Calculated properties

HSE06 predicts that a neutral vanadium monovacancy (4-fold site) in triclinic Gd2V2O7 (P-1) (44 atoms/cell) (remark: not the ground state; doubtful) has a calculated largest gap near E_F of 2.109 eV. HSE06 gives a (11-20)-oriented hexagonal SrHgSn surface (P63mc) (7.4 Å slab) (remark: doubtful: it includes the strain energy of another functional's geometry) a surface energy of 0.7 J/m². HISS+SOC predicts that the (010) surface of TiGa2F8 (C2/m) (3.4 Å film) has a calculated direct gap E_g,dir of 4.808 eV. r2SCAN gives a (010)-oriented monoclinic UAg2Tl2Se4 surface (C2/m) (4.2 Å slab) an IP of 5.4 eV. MS1 gives a (100)-oriented tetragonal TlGaSe2 surface (I4/mcm) (15.9 Å slab) an electron affinity (EA) of 5.1 eV. r2SCAN+rVV10 predicts that iron substituting for gallium (next to 1 In, 1 S and 2 Se) in a sheet of InGa3Se3S (substituted fraction x = 1/12) has an electron affinity (EA) of 5.1 eV. PBEsol+DMFT predicts that cubic Nb6PtAl (Pm-3) has a max. long-lived d moment (PM state) of 0.174 Bohr magnetons and a largest instantaneous d-electron local moment of 1.742 Bohr magnetons. r2SCAN+D3(BJ) predicts that scandium substituting for germanium in tetragonal GeS2 (P42/nmc) (substituted fraction x = 1/8) (remark: doubtful) has an energy of substitution of -2.4 eV. PBEsol gives a (110)-oriented tetragonal Ti4RhAg surface (P4/mmm) (8.5 Å slab) an average DOS within approximately ±0.2 eV of the Fermi level of 1.265 states/eV per atom. r2SCAN+SOC gives a neutral copper-on-palladium antisite (site 2 of 7) in orthorhombic Pd14CuBi (Amm2) (32 atoms/cell) an average DOS within approximately ±0.4 eV of the Fermi level of 1.195 states/eV per atom. PBEsol gives a (100)-oriented monoclinic Ca2Pd6Sb surface (C2/m) (9.5 Å slab) an electron work function of 3.9 eV. WC predicts that a (100)-oriented tetragonal ordered Rb0.5Li0.5Cl surface (P4/nmm) (4.7 Å slab) (remark: doubtful: it includes the strain energy of another functional's geometry) has a surface energy of 0.3 J/m². PBEsol predicts that Ca2Zn2S3O (Pmm2) has a crystal density of 3.832 g cm⁻³, a mean nearest-neighbour (NN) spacing of 2.404 angstrom, a unit cell dimension a of 3.555 angstrom, a lattice constant b of 5.406 angstrom, a c of 7.285 angstrom and a mean O–neighbor distance (6 nearest neighbors) of 2.459 angstrom. rMS-RPBEl predicts that a neutral scandium-on-aluminum antisite in hexagonal ScPt3Al2 (P63/mmc) (48-atom cell, chemical potentials of the pure elements) (remark: doubtful: it includes the strain energy of another functional's geometry) has an E_f of 0.4 eV. r2SCAN gives triclinic ordered GaP0.625As0.375 (P1) a unit cell dimension a of 3.913 angstrom, a lattice constant b of 8.735 angstrom and a c of 10.35 angstrom. r2SCAN gives Mg12AuIn3 (P4/mmm) a unit cell dimension a of 4.428 angstrom and a c of 17.44 angstrom. r2SCAN+D3(BJ) gives monoclinic HfZrTiPtS8 (P2/m) a strong optical absorption onset E_onset at 10 μm⁻¹ of 1.312 eV, a reflectivity at 589 nm of 37.30 %, a RI at 589 nm of 3.994, an extinction coefficient k at 589 nm of 0.735, a RI at 193 nm of 2.016 and an extinction coefficient k at 193 nm of 1.593. HSE06 gives a neutral magnesium monovacancy (8-fold site) in rhombohedral Mg3ZrCu4 (R-3m) (32-atom cell, chemical potentials of the pure elements) (remark: doubtful: it includes the strain energy of another functional's geometry) an E_f of 1.8 eV. PBEsol predicts that barium substituting for potassium (12-fold site) in rhombohedral K8Na3Tl13 (R-3m) (substituted fraction x = 1/8) has an average DOS within approximately ±0.4 eV of the Fermi level of 0.318 states/eV per atom. r2SCAN+SOC gives zirconium substituting for gold in B11 TiAu (P4/nmm) (substituted fraction x = 1/16) (remark: doubtful: it includes the strain energy of another functional's geometry) an energy of substitution of 1.4 eV. HSEsol gives the (110) surface of AgCuIn2Bi2 (F222) (4.8 Å film) a calculated band-gap energy of 0.0 eV. r2SCAN+D3(BJ) predicts that monoclinic BSF (P21/m) has a unit cell dimension a of 4.937 angstrom, a lattice constant b of 3.068 angstrom and a c of 5.999 angstrom. TM predicts that a neutral fluorine monovacancy (7-fold site) in rhombohedral SrAg6F8 (R-3) (30-atom cell, chemical potentials of the pure elements) (remark: doubtful: it includes the strain energy of another functional's geometry) has an E_f of 2.4 eV. PBEsol predicts that the (110) surface of HfPd4Zn5 (P4/mmm) (8.7 Å film) has an average DOS within approximately ±0.2 eV of the Fermi level of 0.503 states/eV per atom. r2SCAN predicts that a neutral molybdenum monovacancy in tetragonal W2MoGe2Si4 (I4mm) (36 atoms/cell) has an average outward movement of the atoms coordinating the defect site of -0.032 angstrom and a max. displacement of host atoms of 0.078 angstrom. r2SCAN predicts that a neutral gallium interstitial in tetragonal EuGa4 (I4/mmm) (supercell of 25 atoms, under gallium-rich conditions) has an E_f of 3.2 eV. r2SCAN gives a (11-20)-oriented rhombohedral Mg2Zn3STe4 surface (R3m) (4.3 Å slab) a surface energy of 0.3 J/m². PBEsol gives a (001)-oriented tetragonal Hf5C4N surface (I4/m) (6.9 Å slab) an average DOS within approximately ±0.2 eV of the Fermi level of 0.190 states/eV per atom. optPBE-vdW gives YNbSi (I4/mmm) (remark: doubtful: it includes the strain energy of another functional's geometry) a formation energy of -0.6 eV per atom. PBEsol predicts that a (11-20)-oriented ilmenite ZnSnO3 surface (8.0 Å slab) has a surface energy of 1.2 J/m². r2SCAN gives a (110)-oriented tetragonal MnCo2Ga3 surface (P4/mmm) (3.9 Å slab) a calculated band-gap energy of 0.0 eV. r2SCAN gives a neutral tantalum monovacancy in orthorhombic LaTa2N4 (Cmcm) (42 atoms/cell) an average DOS within approximately ±0.4 eV of the Fermi level of 0.043 states/eV per atom.